We ran HSE06 on r²SCAN geometries on an In atom (with a share of the trapped electrons; neighbours O at 2.11, 2.25, 2.31 and 2.43 Å; nearest metal In at 2.78 Å; 1.88 Å from the defect) at an O vacancy (charge 0; the missing O was bonded to 3 In; nearest metals In at 1.9 Å, In at 2.0 Å, In at 2.5 Å, Zn at 3.0 Å and Zn at 3.1 Å) in amorphous In-Zn mixed oxide with a molar In-to-Zn ratio of 2:1 (remark: such values missed their lab check, which had only other elements; a learned potential made the glass) and found that its C_Q(¹¹⁵In) is -289 MHz and its quadrupolar asymmetry parameter η_Q is 0.62.

We ran r²SCAN with semicore states on an In atom (bonded to 5 O at 2.07 to 2.32 Å) in In2O3 with an amorphous structure (quenched structure 5, no defects) (remark: such values missed their lab check, which had only other elements; a learned potential made the glass; the sign means little, as η is near 1) and found that its C_Q(¹¹⁵In) is 108 MHz.

When an In atom (bonded to 4 O; to 5 O without the defect; 2.28 Å from the defect) at an O vacancy (charge 0; the missing O was bonded to 2 In and 2 Zn; nearest metals Zn at 1.5 Å, In at 1.9 Å, In at 2.3 Å, Zn at 2.3 Å and Zn at 3.5 Å) in amorphous indium gallium zinc oxide with an atomic ratio of In:Ga:Zn = 3:1:1 is calculated with LAK on r²SCAN geometries (remark: such values missed their lab check, which had only other elements; a learned potential made the glass; it may ionize in a larger cell), the C_Q(¹¹⁵In) is -263 MHz.

We ran LAK on r²SCAN geometries on an In atom (bonded to 6 O; 3.70 Å from the defect) at an O vacancy with one H 2.5 Å away (charge -1; as H on metal; the missing O was bonded to 3 In and 1 Ga; the metals nearest to the vacant site are Ga at 1.6 Å, In at 2.1 Å, In at 2.2 Å, In at 2.4 Å and In at 3.6 Å) in amorphous In-Ga-Zn oxide (In:Ga:Zn = 10:1:1) (remark: such values missed their lab check, which had only other elements; a learned potential made the glass; the structure isn't a minimum in HSE06; metals trap two of the electrons, and in HSE06 such forms are almost never as stable as charge +1) and found that its C_Q(¹¹⁵In) is -219 MHz.

We ran r²SCAN on an In atom (bonded to 6 O; 2.59 Å from the defect) at an O vacancy holding two H (charge +2; as one H on metal and a hydroxyl; the missing O was bonded to 2 In and 2 Zn; nearest metals Zn at 1.9 Å, In at 2.4 Å, Zn at 2.7 Å, In at 2.7 Å and Zn at 3.1 Å) in amorphous In-Zn oxide (In:Zn = 1:2) (remark: such values missed their lab check, which had only other elements; a learned potential made the glass) and found that its C_Q(¹¹⁵In) is -86 MHz and its quadrupolar asymmetry parameter η_Q is 0.80.

We ran r²SCAN on an In atom (bonded to 5 O; to 4 O without the defect; 3.90 Å from the defect) at an O vacancy holding one H (charge -1; as H on metal; the missing O was bonded to 2 In and 2 Ga; nearest metals Ga at 1.8 Å, In at 2.3 Å, In at 2.6 Å, Ga at 3.4 Å and Ga at 3.5 Å) in amorphous In-Ga mixed oxide with a molar In-to-Ga ratio of 3:1 (remark: such values missed their lab check, which had only other elements; a learned potential made the glass; the structure isn't a minimum in HSE06; it may ionize in a larger cell; metals trap two of the electrons, and in HSE06 such forms are almost never as stable as charge +1; includes a lasting rearrangement of the glass) and found that its C_Q(¹¹⁵In) is -147 MHz and its quadrupolar asymmetry parameter η_Q is 0.28.

When an In atom (bonded to 5 O; to 6 O without the defect; 2.41 Å from the defect) at an O vacancy (charge 0; the missing O was bonded to 2 In, 1 Ga and 1 Zn; nearest metals Zn at 1.7 Å, Ga at 2.0 Å, In at 2.4 Å, In at 2.6 Å and Ga at 3.2 Å) in amorphous indium gallium zinc oxide with an atomic ratio of In:Ga:Zn = 4:1:1 is calculated with LAK on r²SCAN geometries (remark: such values missed their lab check, which had only other elements; a learned potential made the glass), the C_Q(¹¹⁵In) is -158 MHz.

We ran LAK on r²SCAN geometries on an In atom (bonded to 6 O; 3.89 Å from the defect) at an O vacancy holding one H (charge +1; as H on metal; the missing O was bonded to 4 In; nearest metals In at 2.2 Å, In at 2.2 Å, In at 2.4 Å, In at 2.6 Å and In at 3.6 Å) in amorphous In-Ga mixed oxide with a molar In-to-Ga ratio of 2:1 (remark: such values missed their lab check, which had only other elements; a learned potential made the glass) and found that its C_Q(¹¹⁵In) is -115 MHz.